First-principles data

Formula & Space group & System & Theory & Remark & Result \\
\hline
aqueous half-reaction [Cu(H2O)6]³⁺ + e⁻ ⇌ [Cu(H2O)6]²⁺ & - & - & PBE0-D3(BJ)/SMD//B3LYP-D4 with no outer waters and a literature proton hydration energy & the same calculation in ωB97M-V/SMD missed its lab check; the method's mean absolute error on like measurements is 0.38 V & standard reduction potential vs. SHE 3.44 V \\
clean RuAl(110) surface & - & surface Al atom (bonded to 6 Ru and 4 Al, and to W of the adsorbate; 0.1 Å below the adsorbate-free surface's top heavy atom; one of 2 alike) beside reacted WCl5 (split into Cl3W (on Al and Ru) and 2 × Cl (on Al and Ru)), surface coverage 1.00 nm⁻² & RPBE ΔSCF on r²SCAN+rVV10 geometries & its lab check passed, but had no case like this; its calibration, in a metal, may not carry over; other products may be lower & Al 2p3/2 core-level binding energy relative to E_F (calibrated against one experimental peak) 72.00 eV \\
gas-phase dissociation NbO(OMe)3⁺ → Nb(OMe)3⁺ + O & - & - & ωB97M-V//ωB97X-D3(BJ) & not checked against measurements & E_diss at 0 K 3.80 eV \\
boron monoarsenide (BAs) & No. 216 & coherent twin interface on the (111) plane, rotation-type twin & LDA on r²SCAN geometries & not checked against measurements & planar fault energy -1.0 mJ/m² \\
CrB-type nickel monoboride & - & - & r²SCAN + Boltzmann transport & this method missed its lab check & ρ_ph along the a axis at 673 K 31.6 μΩ-cm; b-axis phonon-limited resistivity at 673 K 25.4 μΩ-cm; phonon-limited electrical resistivity along c at 673 K 21.9 μΩ-cm; ρ_ph,avg at 673 K (average over directions) 25.7 μΩ-cm \\
the asymmetric 52.2° grain boundary (3 -4 0)/(2 -11 10) (Σ75) in CsCl-type NiAl & - & - & PBEsol & not checked against measurements; may depend on the cell's size & grain boundary energy per unit area 1.22 J/m^2 \\
alpha-GeTe & R3m & Sn on Te's site & r²SCAN+rVV10 with HSE06 band edges + a hydrogenic model with r²SCAN's band mass & spin-orbit coupling matters here, and is left out; this method missed its lab check & acceptor level (0/1-) above E_v 0.00 eV; acceptor level (0/1-) below E_c 0.72 eV; double acceptor level (1-/2-) above E_v 0.00 eV; double acceptor level (1-/2-) below E_c 0.72 eV \\
reaction Mo(CH2CHCH2)Cp(CO)2* → Mo(CH2CHCH2)Cp(CO)* + CO* on Mo(110) precovered with 11.4 H per nm² & - & surface cell area 1.75 nm² & r²SCAN+rVV10//rev-vdW-DF2 & the same calculation in rev-vdW-DF2 missed its lab check on clean surfaces' barriers; an adsorbed state may be short-lived; no saddle, as the path falls straight to the products & maximum energy along the proposed reaction path, relative to the adsorbed reactant 0.25 eV \\
2H-molybdenum(IV) sulfide & - & barium-on-molybdenum substitution & HSE06 & not converged with the cell's size & acceptor level (0/1-) above E_v 0.17 eV; acceptor level (0/1-) below E_c 1.28 eV \\
isolated system of one neutral manganese atom and one neutral tin atom & - & interaction energy as a fraction of the bare internuclear repulsion, lowest state identified & scalar-relativistic r²SCAN & not checked against measurements & screening function φ(0.7 Å) 0.0237; screening function φ(0.8 Å) 0.0166; screening function φ(0.9 Å) 0.0121; screening function φ(1 Å) 0.00883; screening function φ(1.1 Å) 0.00640; screening function φ(1.2 Å) 0.00460 \\
the reaction CH3C(N)NC(CH2)O* → CH3C(N)NC(CH)O* + H* on Cu(111) & - & - & optB88-vdW//rev-vdW-DF2 & not checked against measurements & ΔE_r (each adsorbed species calculated separately) 0.89 eV \\
O vacancy with added 2 F near the interface of orthorhombic Hf0.5Zr0.5O2(100) on amorphous SiO2 & - & 0.7 Å deep in the o-phase Hf0.5Zr0.5O2, relative to interface 1 & HSE06 & one site in one model; not checked against measurements & total binding energy with respect to 2 isolated F atoms (positive = stable), with the charge state held at 0 11.43 eV; binding energy (positive if bound) relative to 2 free F atoms (Fermi level at the VBM of orthorhombic Hf0.5Zr0.5O2) 2.12 eV; binding energy (positive if bound) relative to 2 free F atoms (Fermi level at mid-gap of orthorhombic Hf0.5Zr0.5O2) 7.69 eV; binding energy (positive if bound) relative to 2 free F atoms (Fermi level at the CBM of orthorhombic Hf0.5Zr0.5O2) 11.43 eV \\
GeH2 adsorbed on the α-cristobalite SiO2 (101) surface (4.9 single silanols nm⁻²) & - & associative (non-dissociative) adsorption at 0.61 nm⁻² & rev-vdW-DF2//r²SCAN+rVV10 & the same calculation in r2SCAN+rVV10 missed its lab check; at best metastable, as a reacted form is lower in r2SCAN+rVV10 & adsorption energy, negative when adsorption is favourable -0.83 eV \\
BiScO3 (perovskite) & - & R3c, cell relaxed at zero pressure, pseudocubic frame with a ≤ b ≤ c & LDA & the same calculation in r2SCAN+rVV10 missed its lab check; the cell is polar, so this may be a frozen ferroelectric's response & frequency of the soft mode polarized along a 85 cm-1; b-axis soft-mode frequency 85 cm-1; soft phonon frequency for polarization along c 85 cm-1; soft-mode fraction of the ionic dielectric constant along a 0.25; fraction of the b-axis ionic permittivity due to the soft mode 0.19; fraction of the c-axis ionic permittivity due to the soft mode 0.19 \\
clean TiN(100) surface & - & reaction imidazole → C3H3N2* + H* (by C-H scission, on the surface's metal atoms), 1.16 nm² supercell & rev-vdW-DF2//r²SCAN+rVV10 & r2SCAN+rVV10 missed its lab check on barriers; its electronic state is in doubt & reaction barrier from the adsorbed state 1.17 eV; transition-state energy relative to the separated reactants 0.14 eV \\
the reaction Al(CH3)3* → Al(CH3)2* + CH3* on Al-terminated θ-CuAl2(001) precovered with 15.7 Al per nm² & - & 1.46 nm² cell & rev-vdW-DF2 & this method puts whole depositions too far uphill; the surface itself rearranges; an adsorbed state may be short-lived & ΔE_r (each adsorbed species calculated separately) -0.34 eV \\
the gas-phase dissociative ionization e⁻ + GaMe(NMe2)2 → GaMe(NMe2) + NMe2⁺ + 2 e⁻ & - & - & PBE0-D3(BJ)//ωB97X-D3(BJ) & not checked against measurements; a ground state's spin is unsure; the ion is taken intact, though it has a lower isomer & thermochemical threshold at 0 K 11.72 eV \\
fcc metallic rhodium & - & substitutional tungsten & PBEsol & this method missed its lab check & trace of the relaxation volume tensor 1.9 Å^3; dE_f/dε for biaxial strain in the (111) plane, tension positive -53 meV/%; strain coefficient of the formation energy for uniaxial stress along [100], tension positive -14 meV/% \\
the reaction CH2NH2* → CH2* + NH2* on Ni(111) & - & - & harmonic transition-state theory on r²SCAN+rVV10//rev-vdW-DF2 & the same calculation in rev-vdW-DF2 missed its lab check on barriers & decadic logarithm of the forward rate coefficient in s⁻¹ at 200 °C 3.5; decadic logarithm of the forward rate coefficient in s⁻¹ at 300 °C 5.2; decadic logarithm of the forward rate coefficient in s⁻¹ at 400 °C 6.4; log10 of the reverse rate coefficient in s⁻¹ per surface site at 300 °C, for unit coverages of the reacting species 1.7 \\
Σ77 (8-23)[11-2] symmetric tilt grain boundary in CsCl-type RhAl & - & - & r²SCAN & not checked against measurements & interfacial work of separation 3.24 J/m^2 \\
hydroxylated β-Ga2O3(010) (initially 5.8 terminal and 5.8 bridging OH/nm²) with 11.6 OH/nm² replaced by F & - & 1.37 nm² surface cell & r²SCAN+rVV10 & a rebuilt layer, which a real surface needn't reach & number of broken back bonds per cell 4 \\
Al2NiSc & No. 63 & a < c < b & r²SCAN & - & a-axis length 3.992 Å; unit-cell parameter b 9.497 Å; length of lattice vector c 6.656 Å \\
In on As's site near the interface of Al2O3 on In-terminated InAs(001) & - & 5.1 Å into the InAs from interface 1, the upper cation-terminated (001) face of InAs against Al2O3, at a site bonded to 4 In & HSE06 & one site in one model; shallow levels aren't counted; a stable charge may be missing & charge state with the lowest formation energy at every Fermi level in the InAs gap -1 e \\
reaction Ru(tmm)(CO)* → Ru(CO)* + tmm* on Ru/Si-terminated CsCl-type RuSi(110) & - & tmm: trimethylenemethane & RPBE//rev-vdW-DF2 & this method puts whole depositions too far uphill & ΔE_r (each adsorbed species calculated separately) 0.78 eV \\